In dangling bond (backed by two As and two O) with added F near the interface of Al2O3 on In-terminated InAs(001), 1.0 Å beneath interface 1 in InAs, upper cation-terminated (001) InAs–Al2O3 interface; HSE06 (remark: one site in one model; shallow levels aren't counted; a lower structure may be missing; the passivant also bonds to other atoms); thermodynamically stable charge state for all Fermi levels in the InAs gap 0.00 e